Q: What does LDA give for CdCuZn2Se4 [I-42m, #121]?
A: The volume is 22.2 Å³ per atom.

Q: What does rVV10 give for Fe3PbTe2 [P63/mmc, #194] (using the Fe3GeTe2 cell parameters)?
A: The bulk modulus is 77 GPa.